Computed values

According to r²SCAN+rVV10, monoclinic C8H5CuN2O2 [P2_1/c, monoclinic] has a volume of 9.3 Å³/atom.